First-principles data

Crystal & Symmetry & Case & Method & Remark & Result \\
\hline
orthorhombic ZnCu$_{2}$GeS$_{4}$ & Ama2, No. 40 & -1.5% biaxial strain in the (100) plane & r²SCAN & - & volume 18.6 Å³ per atom \\
gadolinium palladium silicide (GdPd$_2$Si$_2$) & I4/mmm, tetragonal & uniaxial strain ∥ [001]: -4.5%, transverse dimensions constant & r²SCAN & - & net magnetic moment 1.43 μB per atom \\
cadmium aluminum boride (CdAl$_2$B$_6$) & P6/mmm, hexagonal & - & GGA-PBEsol & - & bulk modulus 183 GPa \\
ZnZr$_4$In$_5$ intermetallic & P4/mmm, tetragonal & - & OFR2 & - & calculated band gap 0.00 eV \\
Sr5Ag & P4/mmm & +2% biaxial strain in the (100) plane, other dimensions held & HISS & - & density of states within about 0.2 eV of the Fermi level 1.009 states/eV per atom; mean in-plane stress, positive in tension 0.632 GPa \\
Sc$_5$SeP$_4$ & R-3m, rhombohedral & - & MACE-MPA-0 (machine-learned potential) & - & shear modulus (Hill average) 68.00 GPa; Young's modulus (Hill average) 162.4 GPa; elastic constant C11 177.0 GPa; elastic constant C12 38.87 GPa; elastic constant C13 51.17 GPa; elastic constant C33 159.2 GPa \\
thallium copper titanium sulfide (TlCuTiS$_3$) & P2$_1$/m, monoclinic & - & PET-OMAD-S (machine-learned potential) & without LO-TO splitting & highest zone-center phonon frequency 342 cm⁻¹ \\
RhSbS & Pmn2$_1$, orthorhombic & - & r²SCAN & - & volume 19.2 Å³ per atom \\